r²SCAN+D4 predicts that ScTe4Zr (P2/m, #10) has a shear modulus of 14 GPa and a Young's modulus of 35 GPa. r2SCAN meta-GGA gives Si2Ti2W (P4/mbm, #127) a shear modulus of 125 GPa and a Young's modulus of 308 GPa.